First-principles data

formula & space group & functional & product of λ and the phonons' mean square energy in r2SCAN [meV²] & logarithmic mean energy of the phonons that couple in r2SCAN [meV] \\
\hline
Ni3PtSi4 & P21/m & r2SCAN & 195 & 20.3 \\